Calculated properties

PBEsol+U run on CaTi2O4 (space group Cmcm), -1.6% uniaxial deformation along [010] finished: near-Fermi-level density of states (DOS, window half-width ≈ 0.4 eV) = 0.355 states/eV per atom
GGA-PBEsol run on MnAl (space group P4/mmm) finished: intraband plasma energy for polarisation parallel to the c axis = 6.587 eV, orientationally averaged ρλ figure of merit = 9.743 10⁻¹⁶ Ω m², ρ0λ within the basal plane = 11.67 10⁻¹⁶ Ω m², out-of-plane (c-axis) ρλ product = 7.324 10⁻¹⁶ Ω m²